DFT results

Formula & Symmetry & Theory & Result \\
\hline
SrPt$_{4}$Ge$_{4}$ & P4$_{2}$/nmc & r2SCAN meta-GGA & volume per atom 18.9 Å^3/atom \\
barium vanadium sulfide & P6$_{3}$/mmc & r2SCAN meta-GGA & magnetic moment 0.20 μ_B/atom \\
Ca$_{2}$NiIrI & P$\bar{6}$m2 & r2SCAN meta-GGA & maximum local magnetic moment 0.14 μ_B; volume magnetization μ$_{0M}$ 0.01 T; Fermi-level spin polarization magnitude 73 %; energy of the lowest non-ferromagnetic order relative to the ferromagnetic state 5 meV per magnetic atom \\
CaEu2H5Br & R3m & r2SCAN+U, with Eu²⁺ and U = 5 eV & lowest-lying empty 4f level position calculated with r2SCAN + Hubbard U 8.8 eV; energy position of the topmost occupied 4f state from r²SCAN+U -1.5 eV \\
La$_{2}$CuAuSe$_{4}$ & P2/c & r2SCAN+rVV10 & magnetic moment 0.00 μ_B/atom \\
RbBeF$_{3}$ & P2$_{1}$2$_{1}$2$_{1}$ & r2SCAN meta-GGA & occupied Rb p-band center -6.40 eV; E$_{min}$(F p band) − E$_{max}$(Rb p band) 2.62 eV \\
half-Heusler TiPtGe & F$\bar{4}$3m & DFT (PBEsol) & magnetic moment 0.00 μ_B/atom \\
LaLuSe$_{3}$ & Pnma & r2SCAN+rVV10 & mass density 7.04 g/cm3; energy above the convex hull of competing phases 30 meV per atom; cohesive energy of the solid 5.60 eV/atom \\
CsRhAuAs & P4/nmm & r2SCAN meta-GGA & mass density 7.95 g/cm3; cohesive energy of the solid 3.64 eV/atom; electronic density of states at the Fermi level N(E$_{F}$) 0.273 per eV per atom \\
KCrSe$_{2}$ & Fd$\bar{3}$m & r2SCAN meta-GGA & conduction band edge spin splitting 0.80 eV \\
Cs3AlS3 & C2/m & r2SCAN meta-GGA & volume per atom 35.3 Å^3/atom \\
K$_{4}$VBr$_{6}$ & Im$\bar{3}$m & r2SCAN+U+rVV10 & current spin polarization along the optimal direction 0.0 %; maximal altermagnetic spin-splitting energy 0.00 eV; average AM spin splitting 0.000 eV \\